Computed values

amorphous SiO<sub>2</sub> grafted with 4.1 Si-CH<sub>3</sub> per nm², recoil ejection of Si(CH3) from the surface, entire Si(CH<sub>3</sub>) fragment knocked perpendicularly away from the surface, initially held by 3 Si–O bonds with its Si atom 2.25 Å lower than the highest atom, lateral cell area 1.45 nm², 0 K
functional: r2SCAN molecular dynamics
remark: not checked against measurements; a learned potential made the glass
estimated outward kinetic energy of the ejected SiO after a recoil of 30.63 eV: 0.24 eV
estimated outward kinetic energy of the ejected SiO after a recoil of 32.31 eV: 0.68 eV
residual outward E<sub>k</sub> of escaped Si (est., E<sub>recoil</sub> = 34.09 eV): 0.95 eV